Simulation summary

normal-density SiO$_2$ continuous random network generated by bond switching, reaction Si-O + HBr → Si-Br + H-O of one molecule with one Si-O bond, attack on the Si of an SiO4 unit at one 1.64 Å bond chosen for a low saddle point, leaving O shared by 2 Si with a bridging angle of 113°; rev-vdW-DF2 on r²SCAN+rVV10 geometries (remark: barely checked against measurements; the glass is a bond-switching model; probably about 0.2 eV too low, to judge by coupled cluster on molecules; the highest of 2 saddles); TS energy (relative to the isolated molecule and bare glass): 0.62 eV; E$_{act}$ with respect to the molecule's most favorable state next to the bond: 0.80 eV